At the r2SCAN+rVV10 level, cubic LiPtZn2 [Fm-3m, #225] shows a formation energy per atom of -0.57 eV/atom.
According to r2SCAN, monoclinic Hf2Li4N5Sc [P21/c, #14] has a formation energy per atom of -1.49 eV/atom.